Calculated properties

| Crystal | System | Functional | Remark | Result |
|---|---|---|---|---|
| m-Hf0.5Zr0.5O2 (-101) slab in vacuum (P21/c, 8 cation layers) | layered Hf/Zr ordering, 1 adsorbed HF per face, 35 Å² surface cell | r2SCAN+rVV10 | not checked against measurements | cation Bader charge averaged over cation layer 1 on both sides (layer 1 = outermost) 2.66 e; cation Bader charge averaged over cation layer 2 on both sides (layer 1 = outermost) 2.67 e; cation Bader charge averaged over cation layer 3 on both sides (layer 1 = outermost) 2.66 e; cation Bader charge averaged over cation layer 4 on both sides (layer 1 = outermost) 2.66 e |
| free-standing (011)-oriented film of polar orthorhombic HfO2 (Pmn21, 4 cation layers thick) | indices referred to a 3.4 × 5.1 × 3.8 Å cell, clean surfaces, faces labeled by the as-cut polarization | r2SCAN+rVV10 | not checked against measurements; the film left that phase as it relaxed, and what it became depends on the search | layer-averaged cation Bader charge (cation layer 1, numbered from the positive face of the polarisation) 2.63 e; layer-averaged cation Bader charge (cation layer 2, numbered from the positive face of the polarisation) 2.66 e; layer-averaged cation Bader charge (cation layer 3, numbered from the positive face of the polarisation) 2.66 e; layer-averaged cation Bader charge (cation layer 4, numbered from the positive face of the polarisation) 2.63 e |
| unsupported 8-cation-layer (010) slab cleaved from ferroelectric o-ZrO2 (Pca21) | polar axis [001], H2O-covered surfaces (2 H2O/27 Å² each) | r2SCAN+rVV10 | not checked against measurements | cation Bader charge averaged over cation layer 1 on both sides (layer 1 = outermost) 2.69 e; cation Bader charge averaged over cation layer 2 on both sides (layer 1 = outermost) 2.68 e; cation Bader charge averaged over cation layer 3 on both sides (layer 1 = outermost) 2.68 e; cation Bader charge averaged over cation layer 4 on both sides (layer 1 = outermost) 2.68 e |